Computed values

When COOH adsorbed on ethylbenzene-precovered Mo(321) (1.2 PhEt/nm²) (1.67 nm² cell, PhEt: ethylbenzene) is calculated with rev-vdW-DF2 (remark: this method missed its lab check on clean surfaces; the clean surface's cell may differ in width), the ΔE<sub>ads</sub> relative to the clean surface (positive = weaker adsorption) is -0.06 eV.